First-principles data

## Ca$_2$ThS$_3$ (space group C2/m, No. 12)
r2SCAN meta-GGA results
density: 4.91 g/cm³
energy above competing phases: 114 meV/atom
cohesive energy: 5.37 eV/atom
states at Fermi level: 0.46 per eV per atom

## MgAl$_2$Te$_4$ (space group R-3m, No. 166)
HSE06 hybrid DFT results
calculated band gap: 1.4 eV